First-principles data

Compound & Space group & Case & Method & Result \\
\hline
TiMoC$_2$ (10-14) & R-3m & slab: large & learned potential, on a structure that it relaxed and DFT didn't & adsorption energy of N by a learned potential, on a structure that it relaxed and DFT didn't 0.01 eV \\
orthorhombic perovskite strontium molybdate(IV) & Imma & (101) surface, slab: large & learned potential, on a structure that it relaxed and DFT didn't & adsorption energy of N by a learned potential, on a structure that it relaxed and DFT didn't -0.43 eV; adsorption energy of O by a learned potential, on a structure that it relaxed and DFT didn't -1.01 eV; adsorption energy of N less that of O by a learned potential, on a structure that it relaxed and DFT didn't 0.58 eV \\
Fe$_2$BeSi (100) & I4/mmm & slab: large & learned potential, on a structure that it relaxed and DFT didn't & adsorption energy of N by a learned potential, on a structure that it relaxed and DFT didn't -0.56 eV; adsorption energy of O by a learned potential, on a structure that it relaxed and DFT didn't -1.17 eV; adsorption energy of N less that of O by a learned potential, on a structure that it relaxed and DFT didn't 0.608 eV \\